Computed values

GGA-PBEsol predicts that the band of the antisymmetric C-H stretch of CH3 bonded to N (the lower in wavenumber of 2 such; 6 modes per cell) at the reacting site after the step O-H* + HfCp(NMe2)3 → O-Hf(NMe2)3* + CpH on α-cristobalite SiO2(101) with 4.9 single silanols per nm² (1.6 nm² cell) (remark: the product may have lower forms) has an average length of the stretching bonds of 1.111 Å.